Calculated properties

Crystal & Space group & Case & Functional & Minimum P–Se interatomic distance in charge state +3 [angstrom] & off-center distance of the P dopant, charge state +3 [angstrom] & Minimum P–Se interatomic distance in charge state 0 [angstrom] & off-center distance of the P dopant, charge state 0 [angstrom] & Minimum P–Se interatomic distance in charge state -1 [angstrom] & off-center distance of the P dopant, charge state -1 [angstrom] \\
\hline
ordered Mg$_{0.5}$Zn$_{0.5}$Se & P-4m2 & P$_{Mg}$, atomically ordered alloy & r2SCAN+rVV10 & 2.26 & 0.01 & 2.41 & 1.11 & 2.43 & 0.92 \\